Computed values

PdAu2SiSe4 [Ibam], temperature: 900, bands: hse06, carriers: holes, doping: 19
functional: AMSET without the carriers' screening of phonons (r2SCAN's bands fitted to HSE06's, with spin-orbit coupling)
share of polar phonons in the pure crystal's scattering of holes at 900 K: 69 %
rate at which polar phonons scatter holes in the pure crystal at 900 K: 76.5 per ps
Seebeck coefficient with 10¹⁹ holes per cm³ at 900 K by AMSET: 388 μV/K

IrSbTe [P213], temperature: 900, bands: hse06, carriers: holes, doping: 19
functional: AMSET without the carriers' screening of phonons (r2SCAN's bands fitted to HSE06's, with spin-orbit coupling)
share of polar phonons in the pure crystal's scattering of holes at 900 K: 86 %
rate at which polar phonons scatter holes in the pure crystal at 900 K: 61.3 per ps
conductivity with 10¹⁹ holes per cm³ at 900 K by AMSET: 67 S/cm
Seebeck coefficient with 10¹⁹ holes per cm³ at 900 K by AMSET: 515 μV/K

Y3InSe6 [Cmc21]
functional: AMSET without the carriers' screening of phonons (r2SCAN's bands fitted to HSE06's, with spin-orbit coupling)
share of polar phonons in the pure crystal's scattering of holes at 900 K: 97 %
ratio of the best axis's peak power factor with holes at 900 K by AMSET to the worst axis's at that doping: 4.2
peak power factor with holes at 900 K by AMSET along the best axis: 7.3 μW/(cm K²)
conductivity with 10¹⁹ holes per cm³ at 900 K by AMSET: 7 S/cm
mobility with 10¹⁹ holes per cm³ at 900 K by AMSET: 4 cm²/(V s)

CuPt-ordered Ga2AsP
functional: AMSET without the carriers' screening of phonons (r2SCAN's bands fitted to HSE06's, with spin-orbit coupling)
share of polar phonons in the pure crystal's scattering of holes at 900 K: 84 %
ratio of the best axis's peak power factor with holes at 900 K by AMSET to the worst axis's at that doping: 1.2
peak power factor with holes at 900 K by AMSET along the best axis: 54.0 μW/(cm K²)
conductivity with 10¹⁹ holes per cm³ at 900 K by AMSET: 69 S/cm
mobility with 10¹⁹ holes per cm³ at 900 K by AMSET: 43 cm²/(V s)